First-principles data

formula, system, theory, remark, "log10 of the net rate per site in s⁻¹ at 250 °C, for this reaction in the absence of competing ones", "log10 of the net rate per site in s⁻¹ at 400 °C, for this reaction in the absence of competing ones", "log10 of the net rate per site in s⁻¹ at 550 °C, for this reaction in the absence of competing ones"
amorphous SiO2 with 4.1 OH per 100 Å² of surface, "reaction O-H* + Si2Cl6 → O-Si(SiCl3)Cl2* + HCl at a full inhibitor layer of (dimethylamino)trimethylsilane (bound by SiMe3(NMe2) + H* → SiC3H9* + C2H7N; 2.8 per nm²), less one molecule per cell,, at a gas pressure of 10 Pa, in a 1.45 nm² simulation cell", transition-state theory on r2SCAN+rVV10, not checked against measurements; one patch of a glass that a learned potential made; the slab has a lower form; with estimated vibrations, -8.2, -6.7, -5.7